First-principles data

When an extra Cl atom in amorphous Ti37Al27C36 (mean over cells) is calculated with r2SCAN on a learned potential's geometries (remark: a learned potential made the glass; too high, as those sites weren't relaxed in DFT), the median energy of its other sites above the most stable is 2.22 eV.

When an extra H atom in amorphous W2N (mean over cells) is calculated with r2SCAN on a learned potential's geometries (remark: a learned potential made the glass; too high, as those sites weren't relaxed in DFT), the median energy of its other sites above the most stable is 1.23 eV.

When a single O atom inserted into amorphous TaC (results from individual cells averaged) is calculated with r2SCAN on a learned potential's geometries (remark: a learned potential made the glass; too high, as those sites weren't relaxed in DFT), the median energy of its other sites above the most stable is 4.35 eV.

When a single N atom inserted into amorphous MoN (results from individual cells averaged) is calculated with r2SCAN on a learned potential's geometries (remark: a learned potential made the glass; too high, as those sites weren't relaxed in DFT), the median energy of its other sites above the most stable is 3.16 eV.